We ran r²SCAN on CaZn2 (P6/mmm) ((0001) in-plane biaxial strain of +2%) and found that its strain component in the direction normal to (0001) is -3.667 %.

When SnSi5C6 (P3m1) is calculated with GGA-PBE, the calculated E_gap is 0.74 eV.